Formula & Space group & System & Method & Result \\
\hline
orthorhombic perovskite ZrSrO₃ & Pnma, no. 62 & lithium-for-strontium substitution & DD-RSH-CAM & transition level above valence band (0/-1) 1.75 eV; transition level below conduction band (0/-1) 4.84 eV \\
PtSi3As2 & P1 & O on As's site, site 1a at 0.94 0.56 0.59, in the growth that favours it most & r2SCAN with HSE06 band edges & formation energy with Fermi level at valence band top (charge +1) 2.25 eV; formation energy with Fermi level at valence band top (charge 0) 2.50 eV; formation energy with Fermi level at valence band top (charge -1) 3.21 eV \\